Computed values

Q: What does LDA give for a (110)-oriented surface of Si₂CGe (I4̄2d, #122) (slab thickness = 8.8 Å)?
A: The electron affinity is 4.94 eV.